formula & space group & case & method & remark & γ_surf [J/m^2] \\
\hline
Ti₄C₂O & C2/m, no. 12 & (001) surface plane, 9.2 Å film & BEEF-vdW & doubtful: it includes the strain energy of another functional's geometry & 2.22 \\
NbW₅Mo₄ & P4/mmm, no. 123 & (110) surface plane, 8.9 Å film & MACE-MPA-0 (machine-learned potential) & - & 3.03 \\
Co₃Zn & R-3m, no. 166 & (10-10) surface plane, 5.1 Å film & HSEsol & doubtful: it includes the strain energy of another functional's geometry & 2.08 \\
Mg₂IrZn₂ & C2/c, no. 15 & (100) surface plane, 9.1 Å film & PET-OMAD-S (machine-learned potential) & - & 1.03 \\
WCoPt₂ & I4/mmm, no. 139 & (100) surface plane, 5.7 Å film & r²SCAN+rVV10 & doubtful: it includes the strain energy of another functional's geometry & 2.89 \\
Y₃ZnGa₂ & P-3m1, no. 164 & (10-10) surface plane, 8.6 Å film & DFT-HSE06 & doubtful: it includes the strain energy of another functional's geometry & 1.21 \\
Cs₂SrZn₂Se₄ & C2/m, no. 12 & (010) surface plane, 8.4 Å film & DFT-r2SCAN & - & 0.45 \\
HfTi3P2 & I4mm & (100) surface, 3.6 Å film & SCAN+rVV10 & doubtful: it includes the strain energy of another functional's geometry & 2.27 \\
Ba₆PtAs₂ & C2/m, no. 12 & (010) surface plane, 9.2 Å film & PET-MAD-S 1.6 (machine-learned potential) & - & 0.51 \\
BaCu₂Si & Pmmn, no. 59 & (010) surface plane, 13.1 Å film & DFT-PBEsol & - & 1.00 \\
La5Ga2 & Ibam & (010) surface, 15.0 Å film & MACE-MPA-0 (machine-learned potential) & - & 0.77 \\
HfZrCSi & P4/mmm, no. 123 & (110) surface plane, 7.5 Å film & DFT-HSE06 & doubtful: it includes the strain energy of another functional's geometry & 1.05 \\
ordered Mg₀.₂₅Zn₀.₇₅O & P2₁/m, no. 11 & (010) surface plane, 6.0 Å film & r²SCAN+D3(BJ) & - & 2.11 \\
NaIrS₂ & P-3m1, no. 164 & (10-10) surface plane, 12.6 Å film & SCAN & doubtful: it includes the strain energy of another functional's geometry & 0.93 \\
Mg3Hf2 & R-3m & (11-20) surface, 11.1 Å film & DFT (LDA) & doubtful: it includes the strain energy of another functional's geometry & 1.46 \\
ordered Ba₀.₅Sr₀.₅AgZn & P-3m1, no. 164 & (11-20) surface plane, 6.9 Å film & optB88-vdW & doubtful: it includes the strain energy of another functional's geometry & 0.98 \\